Calculated properties

We ran r2SCAN+rVV10 on a free-standing (001) film of 6 cation layers cut from polar orthorhombic (Pca21) Hf0.5Zr0.5O2 (polar axis c, Hf and Zr in alternate planes, 1×2 cell, with 1 × (F⁻ added on the positive face and O replaced by F on the negative face) per 53 Å² cell) (remark: not checked against measurements) and found that its avg. F bond length (F CN = 2, negative polar face) is 2.26 Å, its average Bader charge of F bonded to 2 cations at the negative polar face is -0.78 e, its avg. O bond length (O CN = 2, negative polar face) is 1.99 Å, its average Bader charge of O bonded to 2 cations at the negative polar face is -1.23 e, its avg. O bond length (O CN = 3, negative polar face) is 2.16 Å and its average Bader charge of O bonded to 3 cations at the negative polar face is -1.33 e.